When HgAl2S3 (P-3m1) is calculated with DFT (r2SCAN), the calculated density is 4.35 g/cm³, the cohesive energy per atom is 3.75 eV per atom and the DOS at E_F is 0.08 per eV per atom.

When Cu₃SeI₂ (Imm2, No. 44) is calculated with DFT (r2SCAN), the calculated E_g is 0.00 eV.

When Cu₂BeGeS₄ (I-4, No. 82) is calculated with hybrid DFT (HSE06), the valence band complexity factor N_v*K* from HSE06 is 1.0, the smallest eigenvalue of the HSE06 hole effective mass tensor is 0.64 mₑ, the m_h* in the heaviest direction (HSE06) is 0.89 mₑ, the min[E_VB1(k) − E_VB2(k)] for the top two valence bands near the VBM (HSE06) is 0.10 eV, the assured HSE06 complexity factor for holes is 1.0 and the assured hole DOS mass m_dh calculated with the HSE06 hybrid functional is 0.77 mₑ.

We ran hybrid DFT (HSE06) on La₅Ga₃Ti₃O₁₈ (C2/m, No. 12) and found that its volume per atom is 12.1 Å³ per atom.